Relaxed structures from a DFT study of these cases, among others:
- the reaction 1/2 Cl2(g) → Cl(surface) on a rearranged form of bare C54-TiSi2(001), after adsorbing 0.6 Cl per nm²
- the reaction Cl(g) → Cl(surface) on a rearranged form of bare C54-TiSi2(001), after adsorbing 0.6 Cl per nm²
- the reaction HCl(g) → Cl(surface) + 1/2 H2(g) on a rearranged form of bare C54-TiSi2(001), after adsorbing 0.6 Cl per nm²
- the removal of one surface atom as Ti(g) on a rearranged form of bare C54-TiSi2(001), after adsorbing 0.6 Cl per nm²
- the reaction 1/2 Cl2(g) → Cl(surface) on a rearranged form of bare C54-TiSi2(001), after adsorbing 3.8 Cl per nm²
- the reaction Cl(g) → Cl(surface) on a rearranged form of bare C54-TiSi2(001), after adsorbing 3.8 Cl per nm²
- the reaction HCl(g) → Cl(surface) + 1/2 H2(g) on a rearranged form of bare C54-TiSi2(001), after adsorbing 3.8 Cl per nm²
- the removal of one surface atom as TiCl(g) on a rearranged form of bare C54-TiSi2(001), after adsorbing 3.8 Cl per nm²

They can include metastable forms and reference structures, such as a clean host or a free molecule. Learned potentials proposed many of the starting structures, and made any amorphous part.

The surface at one coverage (ClSi64Ti32), relaxed in r2SCAN+rVV10 with the first 48 atoms held:
97
Lattice="12.5473 0 0 -1.763 12.492 0 0 0 26" pbc="T T F"
Si 4.962 0.254 2
Ti 2.242 0.781 2
Si 12.07 1.307 2
Si 9.447 1.816 2
Ti 6.727 2.342 2
Si 4.008 2.869 2
Si 1.384 3.377 2
Ti 11.212 3.904 2
Si 8.493 4.43 2
Si 5.869 4.939 2
Ti 3.15 5.465 2
Si 0.43 5.992 2
Si 10.354 6.5 2
Ti 7.634 7.027 2
Si 4.915 7.553 2
Si 2.292 8.062 2
Ti -0.428 8.588 2
Si 9.4 9.115 2
Si 6.776 9.623 2
Ti 4.057 10.15 2
Si 1.338 10.676 2
Si -1.286 11.184 2
Ti 8.542 11.711 2
Si 5.822 12.238 2
Ti 0 0 4.127
Si 9.828 0.527 4.127
Si 7.204 1.035 4.127
Ti 4.485 1.562 4.127
Si 1.765 2.088 4.127
Si 11.689 2.596 4.127
Ti 8.97 3.123 4.127
Si 6.25 3.65 4.127
Si 3.627 4.158 4.127
Ti 0.907 4.684 4.127
Si 10.735 5.211 4.127
Si 8.112 5.719 4.127
Ti 5.392 6.246 4.127
Si 2.673 6.773 4.127
Si 0.049 7.281 4.127
Ti 9.877 7.808 4.127
Si 7.158 8.334 4.127
Si 4.534 8.842 4.127
Ti 1.815 9.369 4.127
Si -0.905 9.896 4.127
Si 9.019 10.404 4.127
Ti 6.299 10.931 4.127
Si 3.58 11.457 4.127
Si 0.956 11.965 4.127
Si 8.098 2.045 6.234
Si 9.754 4.235 6.222
Si 1.8 5.71 6.242
Ti 3.593 7.821 6.246
Si 7.163 12.014 6.182
Ti 6.182 0.041 6.28
Si 3.433 0.469 6.324
Si 1.004 1.12 6.268
Ti 10.839 1.558 6.287
Si 5.512 2.613 6.292
Ti 2.814 3.091 6.335
Si 0.228 3.476 6.276
Si 4.483 5.225 6.252
Ti -0.875 6.202 6.317
Si 8.914 6.825 6.27
Si 6.324 7.297 6.281
Si 0.854 8.359 6.251
Si 10.774 8.821 6.272
Ti 8.07 9.419 6.34
Si 5.333 9.912 6.272
Si 2.709 10.402 6.29
Si 9.769 11.435 6.276
Ti 7.176 4.67 6.379
Ti -0.065 10.975 6.376
Si 11.16 3.57 7.985
Si 12.482 0.121 8.183
Si 4.371 1.615 8.228
Si 2.252 4.608 8.313
Si 4.052 6.433 8.31
Ti 1.377 7.019 8.333
Si 5.431 11.238 8.267
Ti 6.993 1.771 8.394
Ti 4.966 4.023 8.413
Ti 9.433 5.516 8.402
Si 11.183 7.62 8.401
Si 8.538 7.949 8.43
Ti 5.701 8.601 8.444
Si 2.998 9.073 8.387
Si 0.436 9.423 8.448
Ti 10.292 10.1 8.443
Ti 8.182 12.315 8.353
Si 6.629 6.182 8.482
Ti 2.482 11.636 8.498
Si -0.504 5.517 8.99
Si 7.751 10.001 9.115
Si 7.425 4.157 9.168
Si 0.023 11.56 9.212
Cl 8.796 1.164 9.992
Si 4.204 10.207 9.993

The surface at one coverage (Cl6Si64Ti32), relaxed in r2SCAN+rVV10 with the first 48 atoms held:
102
Lattice="12.5473 0 0 -1.763 12.492 0 0 0 26" pbc="T T F"
Si 4.962 0.254 2
Ti 2.242 0.781 2
Si 12.07 1.307 2
Si 9.447 1.816 2
Ti 6.727 2.342 2
Si 4.008 2.869 2
Si 1.384 3.377 2
Ti 11.212 3.904 2
Si 8.493 4.43 2
Si 5.869 4.939 2
Ti 3.15 5.465 2
Si 0.43 5.992 2
Si 10.354 6.5 2
Ti 7.634 7.027 2
Si 4.915 7.553 2
Si 2.292 8.062 2
Ti -0.428 8.588 2
Si 9.4 9.115 2
Si 6.776 9.623 2
Ti 4.057 10.15 2
Si 1.338 10.676 2
Si -1.286 11.184 2
Ti 8.542 11.711 2
Si 5.822 12.238 2
Ti 0 0 4.127
Si 9.828 0.527 4.127
Si 7.204 1.035 4.127
Ti 4.485 1.562 4.127
Si 1.765 2.088 4.127
Si 11.689 2.596 4.127
Ti 8.97 3.123 4.127
Si 6.25 3.65 4.127
Si 3.627 4.158 4.127
Ti 0.907 4.684 4.127
Si 10.735 5.211 4.127
Si 8.112 5.719 4.127
Ti 5.392 6.246 4.127
Si 2.673 6.773 4.127
Si 0.049 7.281 4.127
Ti 9.877 7.808 4.127
Si 7.158 8.334 4.127
Si 4.534 8.842 4.127
Ti 1.815 9.369 4.127
Si -0.905 9.896 4.127
Si 9.019 10.404 4.127
Ti 6.299 10.931 4.127
Si 3.58 11.457 4.127
Si 0.956 11.965 4.127
Si 0.919 1.054 6.242
Si 5.414 2.611 6.246
Ti 2.696 3.123 6.238
Si -0.022 3.636 6.246
Si 4.473 5.192 6.242
Ti 6.264 0.012 6.315
Si 3.548 0.554 6.314
Ti 10.761 1.56 6.274
Si 8.051 2.073 6.288
Si 9.888 4.173 6.288
Ti 7.178 4.686 6.274
Si 1.844 5.692 6.314
Ti -0.872 6.234 6.314
Si 8.97 6.742 6.272
Si 6.312 7.29 6.287
Ti 3.599 7.799 6.323
Si 0.915 8.3 6.268
Si 10.78 8.863 6.27
Ti 8.088 9.369 6.296
Si 5.396 9.875 6.27
Si 2.714 10.438 6.268
Ti 0.03 10.939 6.324
Si 9.865 11.448 6.287
Si 7.207 11.996 6.272
Si 5.699 1.459 8.333
Si -0.309 4.787 8.332
Si 4.094 6.319 8.331
Si 11.151 7.679 8.336
Si 8.581 7.929 8.337
Si 3.096 9.267 8.342
Si 0.533 9.469 8.341
Si 7.596 10.809 8.337
Si 5.024 11.059 8.336
Si -0.466 12.42 8.33
Si 11.265 0.183 8.36
Si 3.125 1.902 8.429
Ti 0.441 2.341 8.395
Si 10.269 2.953 8.354
Si 7.67 3.292 8.354
Ti 4.951 3.905 8.396
Si 2.267 4.343 8.429
Si 6.674 6.064 8.359
Ti 8.522 0.783 8.58
Ti 9.417 5.463 8.581
Ti 1.373 7.021 8.562
Ti 5.853 8.601 8.566
Ti 10.325 10.137 8.566
Ti 2.257 11.717 8.562
Cl 8.379 0.755 10.815
Cl 9.561 5.492 10.815
Cl 1.405 6.952 10.799
Cl 5.805 8.563 10.802
Cl 10.374 10.178 10.801
Cl 2.218 11.791 10.798

The surface at one coverage (Cl6Si64Ti32, net moment 1.2 μB), relaxed in r2SCAN+rVV10 with the first 48 atoms held:
102
Lattice="12.5473 0 0 -1.763 12.492 0 0 0 26" pbc="T T F"
Si 4.962 0.254 2
Ti 2.242 0.781 2
Si 12.07 1.307 2
Si 9.447 1.816 2
Ti 6.727 2.342 2
Si 4.008 2.869 2
Si 1.384 3.377 2
Ti 11.212 3.904 2
Si 8.493 4.43 2
Si 5.869 4.939 2
Ti 3.15 5.465 2
Si 0.43 5.992 2
Si 10.354 6.5 2
Ti 7.634 7.027 2
Si 4.915 7.553 2
Si 2.292 8.062 2
Ti -0.428 8.588 2
Si 9.4 9.115 2
Si 6.776 9.623 2
Ti 4.057 10.15 2
Si 1.338 10.676 2
Si -1.286 11.184 2
Ti 8.542 11.711 2
Si 5.822 12.238 2
Ti 0 0 4.127
Si 9.828 0.527 4.127
Si 7.204 1.035 4.127
Ti 4.485 1.562 4.127
Si 1.765 2.088 4.127
Si 11.689 2.596 4.127
Ti 8.97 3.123 4.127
Si 6.25 3.65 4.127
Si 3.627 4.158 4.127
Ti 0.907 4.684 4.127
Si 10.735 5.211 4.127
Si 8.112 5.719 4.127
Ti 5.392 6.246 4.127
Si 2.673 6.773 4.127
Si 0.049 7.281 4.127
Ti 9.877 7.808 4.127
Si 7.158 8.334 4.127
Si 4.534 8.842 4.127
Ti 1.815 9.369 4.127
Si -0.905 9.896 4.127
Si 9.019 10.404 4.127
Ti 6.299 10.931 4.127
Si 3.58 11.457 4.127
Si 0.956 11.965 4.127
Si 1.01 0.944 6.225
Si 8.241 1.931 6.179
Si 5.288 2.674 6.211
Si 3.547 0.44 6.253
Ti 2.691 3.105 6.338
Si -0.156 3.771 6.264
Si 9.91 4.216 6.293
Si 4.484 5.231 6.279
Si 1.804 5.721 6.257
Ti -0.88 6.254 6.262
Si 8.96 6.753 6.305
Si 6.328 7.291 6.266
Ti 3.597 7.823 6.29
Si 0.886 8.331 6.257
Si 10.81 8.812 6.327
Ti 8.093 9.35 6.25
Si 5.37 9.902 6.276
Si 2.734 10.421 6.281
Ti 0.019 10.916 6.288
Si 9.891 11.413 6.282
Si 7.24 11.918 6.285
Ti 6.263 0.083 6.355
Ti 10.786 1.583 6.352
Ti 7.192 4.631 6.363
Si 6.919 2.52 7.97
Si 0.445 2.323 8.093
Si 3.826 1.65 8.231
Si 9.446 3.024 8.29
Si 2.204 4.599 8.346
Si 6.684 6.12 8.335
Si 8.599 8.018 8.336
Si 3.089 9.237 8.345
Si 0.472 9.481 8.338
Si 7.577 10.689 8.346
Si 4.951 11.103 8.339
Si 11.217 0.064 8.363
Si 4.128 6.41 8.359
Ti 1.404 7.033 8.384
Si -0.434 12.34 8.448
Ti 4.907 3.928 8.528
Si 11.27 7.556 8.463
Ti 8.53 0.656 8.571
Si -0.508 5.258 8.609
Ti 5.842 8.607 8.564
Ti 10.34 10.149 8.597
Ti 2.179 11.661 8.555
Ti 9.452 5.58 8.7
Ti 5.798 1.166 9.811
Cl 5.368 3.339 10.839
Cl 5.779 8.613 10.808
Cl 10.341 10.05 10.844
Cl 7.95 0.748 10.901
Cl 8.918 5.471 10.868
Cl 2.773 11.917 10.891

The surface at one coverage (Cl6Si64Ti32, net moment 1.6 μB), relaxed in r2SCAN+rVV10 with the first 48 atoms held:
102
Lattice="12.5473 0 0 -1.763 12.492 0 0 0 26" pbc="T T F"
Si 4.962 0.254 2
Ti 2.242 0.781 2
Si 12.07 1.307 2
Si 9.447 1.816 2
Ti 6.727 2.342 2
Si 4.008 2.869 2
Si 1.384 3.377 2
Ti 11.212 3.904 2
Si 8.493 4.43 2
Si 5.869 4.939 2
Ti 3.15 5.465 2
Si 0.43 5.992 2
Si 10.354 6.5 2
Ti 7.634 7.027 2
Si 4.915 7.553 2
Si 2.292 8.062 2
Ti -0.428 8.588 2
Si 9.4 9.115 2
Si 6.776 9.623 2
Ti 4.057 10.15 2
Si 1.338 10.676 2
Si -1.286 11.184 2
Ti 8.542 11.711 2
Si 5.822 12.238 2
Ti 0 0 4.127
Si 9.828 0.527 4.127
Si 7.204 1.035 4.127
Ti 4.485 1.562 4.127
Si 1.765 2.088 4.127
Si 11.689 2.596 4.127
Ti 8.97 3.123 4.127
Si 6.25 3.65 4.127
Si 3.627 4.158 4.127
Ti 0.907 4.684 4.127
Si 10.735 5.211 4.127
Si 8.112 5.719 4.127
Ti 5.392 6.246 4.127
Si 2.673 6.773 4.127
Si 0.049 7.281 4.127
Ti 9.877 7.808 4.127
Si 7.158 8.334 4.127
Si 4.534 8.842 4.127
Ti 1.815 9.369 4.127
Si -0.905 9.896 4.127
Si 9.019 10.404 4.127
Ti 6.299 10.931 4.127
Si 3.58 11.457 4.127
Si 0.956 11.965 4.127
Si 3.509 0.414 6.249
Ti 0.018 10.908 6.247
Ti 6.241 0.054 6.327
Si 1.038 0.914 6.268
Ti 10.797 1.56 6.302
Si 8.111 2.01 6.251
Si 5.45 2.63 6.278
Si -0.119 3.764 6.251
Si 9.907 4.187 6.278
Ti 7.171 4.68 6.318
Si 4.473 5.219 6.278
Si 1.802 5.734 6.261
Ti -0.877 6.255 6.251
Si 8.976 6.723 6.27
Si 6.315 7.324 6.26
Ti 3.595 7.831 6.29
Si 0.867 8.368 6.297
Si 10.816 8.82 6.315
Ti 8.093 9.347 6.287
Si 5.358 9.929 6.277
Si 2.746 10.427 6.29
Si 9.883 11.409 6.296
Si 7.221 11.97 6.26
Ti 2.698 3.102 6.35
Si 4.048 1.661 8.121
Si 0.405 2.307 8.096
Si 7.487 3.044 8.265
Si 6.682 6.159 8.323
Si 8.63 7.903 8.311
Si 7.586 10.783 8.306
Si 5.045 11.155 8.34
Si 11.269 0.084 8.39
Si 10.051 2.97 8.356
Si 2.28 4.647 8.356
Si 4.144 6.437 8.363
Ti 1.377 7.047 8.401
Si 11.242 7.535 8.445
Si 3.092 9.234 8.356
Si 0.45 9.607 8.428
Ti 8.641 0.771 8.538
Ti 5.014 3.948 8.511
Si -0.499 5.232 8.563
Ti 9.417 5.45 8.611
Ti 5.866 8.644 8.555
Ti 10.299 10.109 8.622
Ti 2.272 11.676 8.61
Si -0.319 11.964 8.58
Ti 5.998 1.303 9.689
Cl 5.313 3.361 10.841
Cl 8.84 5.305 10.784
Cl 5.949 8.685 10.794
Cl 9.896 9.904 10.827
Cl 8.086 0.822 10.874
Cl 2.975 12.076 10.88

The surface at one coverage (Cl8Si64Ti32), relaxed in r2SCAN+rVV10 with the first 48 atoms held:
104
Lattice="12.5473 0 0 -1.763 12.492 0 0 0 26" pbc="T T F"
Si 4.962 0.254 2
Ti 2.242 0.781 2
Si 12.07 1.307 2
Si 9.447 1.816 2
Ti 6.727 2.342 2
Si 4.008 2.869 2
Si 1.384 3.377 2
Ti 11.212 3.904 2
Si 8.493 4.43 2
Si 5.869 4.939 2
Ti 3.15 5.465 2
Si 0.43 5.992 2
Si 10.354 6.5 2
Ti 7.634 7.027 2
Si 4.915 7.553 2
Si 2.292 8.062 2
Ti -0.428 8.588 2
Si 9.4 9.115 2
Si 6.776 9.623 2
Ti 4.057 10.15 2
Si 1.338 10.676 2
Si -1.286 11.184 2
Ti 8.542 11.711 2
Si 5.822 12.238 2
Ti 0 0 4.127
Si 9.828 0.527 4.127
Si 7.204 1.035 4.127
Ti 4.485 1.562 4.127
Si 1.765 2.088 4.127
Si 11.689 2.596 4.127
Ti 8.97 3.123 4.127
Si 6.25 3.65 4.127
Si 3.627 4.158 4.127
Ti 0.907 4.684 4.127
Si 10.735 5.211 4.127
Si 8.112 5.719 4.127
Ti 5.392 6.246 4.127
Si 2.673 6.773 4.127
Si 0.049 7.281 4.127
Ti 9.877 7.808 4.127
Si 7.158 8.334 4.127
Si 4.534 8.842 4.127
Ti 1.815 9.369 4.127
Si -0.905 9.896 4.127
Si 9.019 10.404 4.127
Ti 6.299 10.931 4.127
Si 3.58 11.457 4.127
Si 0.956 11.965 4.127
Ti 6.274 0 6.296
Si 3.576 0.503 6.271
Si 0.909 1.057 6.272
Ti 10.758 1.561 6.292
Si 8.06 2.066 6.272
Si 5.393 2.62 6.271
Ti 2.696 3.123 6.295
Si -0.001 3.626 6.271
Si 9.879 4.179 6.272
Ti 7.181 4.684 6.293
Si 4.482 5.19 6.272
Si 1.816 5.743 6.271
Ti -0.882 6.246 6.296
Si 8.969 6.749 6.271
Si 6.301 7.303 6.272
Ti 3.603 7.807 6.292
Si 0.905 8.312 6.272
Si 10.785 8.866 6.271
Ti 8.088 9.369 6.295
Si 5.391 9.872 6.271
Si 2.724 10.425 6.272
Ti 0.026 10.93 6.293
Si 9.875 11.436 6.272
Si 7.208 11.989 6.271
Si 11.264 0.137 8.338
Si 5.77 1.432 8.335
Si 3.202 1.692 8.336
Si 10.255 2.987 8.338
Si 7.686 3.258 8.337
Si 2.193 4.555 8.335
Si -0.376 4.814 8.335
Si 6.678 6.112 8.337
Si 4.109 6.383 8.338
Si 11.162 7.678 8.335
Si 8.594 7.938 8.336
Si 3.1 9.233 8.338
Si 0.531 9.504 8.337
Si 7.585 10.801 8.335
Si 5.016 11.06 8.335
Si -0.477 12.357 8.337
Ti 8.515 0.782 8.574
Ti 0.454 2.341 8.574
Ti 4.938 3.905 8.574
Ti 9.424 5.464 8.574
Ti 1.36 7.028 8.574
Ti 5.846 8.587 8.574
Ti 10.33 10.15 8.574
Ti 2.269 11.71 8.574
Cl 8.499 0.779 10.805
Cl 0.472 2.347 10.805
Cl 4.93 3.904 10.805
Cl 9.439 5.467 10.805
Cl 1.344 7.024 10.805
Cl 5.864 8.592 10.805
Cl 10.322 10.15 10.805
Cl 2.284 11.713 10.805

The surface at one coverage (Cl12Si64Ti32), relaxed in r2SCAN+rVV10 with the first 48 atoms held:
108
Lattice="12.5473 0 0 -1.763 12.492 0 0 0 26" pbc="T T F"
Si 4.962 0.254 2
Ti 2.242 0.781 2
Si 12.07 1.307 2
Si 9.447 1.816 2
Ti 6.727 2.342 2
Si 4.008 2.869 2
Si 1.384 3.377 2
Ti 11.212 3.904 2
Si 8.493 4.43 2
Si 5.869 4.939 2
Ti 3.15 5.465 2
Si 0.43 5.992 2
Si 10.354 6.5 2
Ti 7.634 7.027 2
Si 4.915 7.553 2
Si 2.292 8.062 2
Ti -0.428 8.588 2
Si 9.4 9.115 2
Si 6.776 9.623 2
Ti 4.057 10.15 2
Si 1.338 10.676 2
Si -1.286 11.184 2
Ti 8.542 11.711 2
Si 5.822 12.238 2
Ti 0 0 4.127
Si 9.828 0.527 4.127
Si 7.204 1.035 4.127
Ti 4.485 1.562 4.127
Si 1.765 2.088 4.127
Si 11.689 2.596 4.127
Ti 8.97 3.123 4.127
Si 6.25 3.65 4.127
Si 3.627 4.158 4.127
Ti 0.907 4.684 4.127
Si 10.735 5.211 4.127
Si 8.112 5.719 4.127
Ti 5.392 6.246 4.127
Si 2.673 6.773 4.127
Si 0.049 7.281 4.127
Ti 9.877 7.808 4.127
Si 7.158 8.334 4.127
Si 4.534 8.842 4.127
Ti 1.815 9.369 4.127
Si -0.905 9.896 4.127
Si 9.019 10.404 4.127
Ti 6.299 10.931 4.127
Si 3.58 11.457 4.127
Si 0.956 11.965 4.127
Si 3.566 0.507 6.267
Si 0.919 1.054 6.267
Ti 10.753 1.587 6.316
Si 8.052 2.075 6.259
Si 5.403 2.609 6.258
Ti 2.702 3.097 6.316
Si -0.011 3.63 6.267
Si 9.888 4.177 6.267
Ti 7.175 4.71 6.316
Si 4.474 5.198 6.259
Si 1.826 5.732 6.258
Ti -0.876 6.22 6.316
Si 8.958 6.753 6.267
Si 6.311 7.3 6.267
Ti 3.598 7.833 6.316
Si 0.897 8.321 6.259
Si 10.795 8.855 6.258
Ti 8.094 9.343 6.316
Si 5.381 9.876 6.267
Si 2.733 10.423 6.267
Ti 0.02 10.956 6.316
Si 9.866 11.444 6.259
Si 7.218 11.978 6.258
Ti 4.516 12.466 6.316
Si 11.286 0.16 8.285
Si 5.746 1.401 8.285
Si 7.709 3.283 8.285
Si 2.168 4.524 8.285
Si 4.131 6.406 8.285
Si 11.138 7.647 8.285
Si 0.553 9.529 8.285
Si 7.56 10.77 8.285
Ti 8.516 0.781 8.53
Si 3.207 1.731 8.46
Ti 0.454 2.342 8.54
Si 10.247 2.954 8.461
Ti 4.938 3.904 8.53
Si -0.371 4.854 8.461
Ti 9.423 5.465 8.54
Si 6.67 6.077 8.461
Ti 1.361 7.027 8.53
Si 8.599 7.977 8.461
Ti 5.846 8.588 8.54
Si 3.092 9.2 8.461
Ti 10.331 10.15 8.53
Si 5.021 11.1 8.461
Ti 2.268 11.711 8.54
Si -0.486 12.323 8.461
Cl 9.755 1.827 10.432
Cl 3.698 2.857 10.432
Cl 6.178 4.95 10.432
Cl 0.121 5.981 10.432
Cl 2.6 8.073 10.432
Cl 9.091 9.103 10.432
Cl -0.978 11.196 10.432
Cl 5.513 12.226 10.432
Cl 0.454 2.342 10.771
Cl 9.424 5.465 10.771
Cl 5.846 8.588 10.771
Cl 2.269 11.711 10.771

The surface at one coverage (Cl12Si64Ti32), relaxed in r2SCAN+rVV10 with the first 48 atoms held:
108
Lattice="12.5473 0 0 -1.763 12.492 0 0 0 26" pbc="T T F"
Si 4.962 0.254 2
Ti 2.242 0.781 2
Si 12.07 1.307 2
Si 9.447 1.816 2
Ti 6.727 2.342 2
Si 4.008 2.869 2
Si 1.384 3.377 2
Ti 11.212 3.904 2
Si 8.493 4.43 2
Si 5.869 4.939 2
Ti 3.15 5.465 2
Si 0.43 5.992 2
Si 10.354 6.5 2
Ti 7.634 7.027 2
Si 4.915 7.553 2
Si 2.292 8.062 2
Ti -0.428 8.588 2
Si 9.4 9.115 2
Si 6.776 9.623 2
Ti 4.057 10.15 2
Si 1.338 10.676 2
Si -1.286 11.184 2
Ti 8.542 11.711 2
Si 5.822 12.238 2
Ti 0 0 4.127
Si 9.828 0.527 4.127
Si 7.204 1.035 4.127
Ti 4.485 1.562 4.127
Si 1.765 2.088 4.127
Si 11.689 2.596 4.127
Ti 8.97 3.123 4.127
Si 6.25 3.65 4.127
Si 3.627 4.158 4.127
Ti 0.907 4.684 4.127
Si 10.735 5.211 4.127
Si 8.112 5.719 4.127
Ti 5.392 6.246 4.127
Si 2.673 6.773 4.127
Si 0.049 7.281 4.127
Ti 9.877 7.808 4.127
Si 7.158 8.334 4.127
Si 4.534 8.842 4.127
Ti 1.815 9.369 4.127
Si -0.905 9.896 4.127
Si 9.019 10.404 4.127
Ti 6.299 10.931 4.127
Si 3.58 11.457 4.127
Si 0.956 11.965 4.127
Si 4.617 5.134 6.209
Si 1.596 5.911 6.214
Ti 11.583 6.272 6.245
Si 8.944 6.762 6.24
Si 6.288 7.332 6.246
Si 7.197 12.02 6.25
Ti 6.269 0 6.329
Si 3.549 0.54 6.278
Si 0.927 1.029 6.28
Si 8.07 2.058 6.265
Si 5.415 2.588 6.259
Si 0.063 3.655 6.347
Si 9.889 4.169 6.269
Ti 7.197 4.684 6.306
Ti 3.623 7.742 6.333
Si 0.931 8.275 6.269
Si 10.78 8.838 6.326
Ti 8.051 9.402 6.278
Si 5.365 9.905 6.273
Si 2.708 10.426 6.255
Ti 0.033 10.905 6.332
Si 9.868 11.438 6.261
Ti 10.775 1.578 6.356
Ti 2.708 3.133 6.354
Si 2.981 5.256 7.921
Si 11.304 0.095 8.328
Si 5.714 1.425 8.321
Si 7.77 3.227 8.319
Si -0.63 4.896 8.295
Si 6.681 6.188 8.281
Si 8.604 7.998 8.263
Si 3.152 9.27 8.296
Si 0.574 9.365 8.335
Si 7.559 10.874 8.29
Si 3.099 1.747 8.446
Si -0.39 12.3 8.414
Si 10.331 3.006 8.504
Ti 5.095 3.904 8.538
Ti 9.359 5.52 8.479
Si 11.2 7.628 8.482
Ti 5.952 8.694 8.482
Ti 10.269 10.108 8.492
Si 4.921 11.101 8.485
Ti 2.221 11.705 8.535
Ti 8.506 0.784 8.551
Ti 0.435 2.256 8.561
Si 4.366 6.728 8.94
Cl 0.669 5.274 9.912
Cl 2.151 2.382 10.41
Cl 0.526 11.578 10.439
Cl 11.348 2.467 10.483
Ti 9.704 7.848 10.533
Cl 3.852 11.63 10.472
Cl 7.086 8.529 10.708
Cl 8.502 0.768 10.781
Cl 5.352 3.931 10.765
Cl 8.983 5.571 10.84
Cl 9.898 10.226 10.829
Cl 3.761 7.144 10.889
Cl -1.05 7.543 11.846

The surface at one coverage (Cl18Si64Ti32), relaxed in r2SCAN+rVV10 with the first 48 atoms held:
114
Lattice="12.5473 0 0 -1.763 12.492 0 0 0 26" pbc="T T F"
Si 4.962 0.254 2
Ti 2.242 0.781 2
Si 12.07 1.307 2
Si 9.447 1.816 2
Ti 6.727 2.342 2
Si 4.008 2.869 2
Si 1.384 3.377 2
Ti 11.212 3.904 2
Si 8.493 4.43 2
Si 5.869 4.939 2
Ti 3.15 5.465 2
Si 0.43 5.992 2
Si 10.354 6.5 2
Ti 7.634 7.027 2
Si 4.915 7.553 2
Si 2.292 8.062 2
Ti -0.428 8.588 2
Si 9.4 9.115 2
Si 6.776 9.623 2
Ti 4.057 10.15 2
Si 1.338 10.676 2
Si -1.286 11.184 2
Ti 8.542 11.711 2
Si 5.822 12.238 2
Ti 0 0 4.127
Si 9.828 0.527 4.127
Si 7.204 1.035 4.127
Ti 4.485 1.562 4.127
Si 1.765 2.088 4.127
Si 11.689 2.596 4.127
Ti 8.97 3.123 4.127
Si 6.25 3.65 4.127
Si 3.627 4.158 4.127
Ti 0.907 4.684 4.127
Si 10.735 5.211 4.127
Si 8.112 5.719 4.127
Ti 5.392 6.246 4.127
Si 2.673 6.773 4.127
Si 0.049 7.281 4.127
Ti 9.877 7.808 4.127
Si 7.158 8.334 4.127
Si 4.534 8.842 4.127
Ti 1.815 9.369 4.127
Si -0.905 9.896 4.127
Si 9.019 10.404 4.127
Ti 6.299 10.931 4.127
Si 3.58 11.457 4.127
Si 0.956 11.965 4.127
Si 3.454 0.507 6.215
Si 5.51 2.655 6.241
Si 9.932 4.178 6.222
Ti 7.214 4.714 6.217
Si 4.591 5.159 6.223
Si 8.994 6.752 6.244
Si 2.646 10.424 6.209
Si 6.987 12.192 6.205
Ti 10.759 1.499 6.297
Si 0.09 3.47 6.338
Si 1.758 5.672 6.258
Ti -0.849 6.234 6.273
Si 6.328 7.276 6.293
Si 0.948 8.319 6.292
Si 10.778 8.823 6.251
Ti 8.107 9.383 6.311
Si 5.524 9.908 6.281
Ti 0.014 10.916 6.309
Si 9.963 11.379 6.25
Ti 6.155 0.062 6.365
Si 0.922 1.087 6.354
Si 8.038 2.067 6.397
Ti 2.775 3.075 6.363
Ti 3.629 7.791 6.352
Si 8.311 11.618 7.982
Si 3.301 5.671 8.07
Si 3.993 10.011 8.056
Si 10.196 2.974 8.254
Si -0.592 4.675 8.251
Si 11.084 7.61 8.318
Si 8.633 7.91 8.292
Si 7.715 3.539 8.351
Si 6.975 5.99 8.362
Ti 1.201 6.96 8.411
Si 0.27 9.411 8.35
Ti 2.187 11.678 8.393
Si -0.689 12.074 8.384
Ti 5.036 3.887 8.532
Ti 9.457 5.434 8.503
Ti 6.024 8.6 8.528
Ti 10.249 10.05 8.547
Si 11.61 0.749 8.682
Cl 2.881 2.758 8.737
Cl 5.785 0.632 8.809
Si 3.537 7.846 9.103
Si 5.183 6.303 9.73
Si 1.989 9.412 9.879
Cl 0.623 5.116 10.018
Cl 2.373 0.006 10.119
Cl 6.426 9.652 10.476
Cl 11.67 1.439 10.647
Ti 7.34 4.228 10.714
Cl 10.096 10.062 10.786
Cl 8.284 2 10.887
Cl 5.141 3.277 10.89
Cl 9.431 5.415 10.942
Cl 6.092 6.285 11.673
Si 1.429 9 12.112
Cl -0.132 7.694 12.301
Cl 6.053 0.116 12.479
Cl 3.085 8.129 12.942
Cl 7.509 3.773 13.246
Cl 0.986 10.688 13.153
Ti 7.64 1.408 13.261
Cl 9.515 0.302 13.378
Cl 7.094 1.438 15.386
